Ti2Au [I4/mcm, no. 140] was studied in PBEsol, where its volume per atom equals 17.2 Å³/atom.